First-principles data

* Ru3IrNi2 [P3m1, no. 156]: BEEF-vdW density of states within about 0.2 eV of the Fermi level 1.391 states/eV per atom
* HfNb2Mo3 [Cmmm, no. 65]: mBEEF density of states within about 0.2 eV of the Fermi level 0.861 states/eV per atom
* ZrHfSe2Te2 [P2/m], on the lattice of ZrTiSe2Te2: rVV10 density of states within about 0.2 eV of the Fermi level 0.219 states/eV per atom
* ScAg2Ga [P4/mmm, no. 123], in the unit cell of ScPd2Ga: GGA-PBEsol density of states within about 0.2 eV of the Fermi level 0.419 states/eV per atom, mean Fermi velocity 5.547 10⁵ m/s, Drude plasma energy (mean over directions) 5.258 eV, Drude plasma energy (in the basal plane) 5.682 eV, Drude plasma energy (along c) 4.285 eV, resistivity times mean free path, ρλ (mean over directions) 12.19 10⁻¹⁶ Ω m²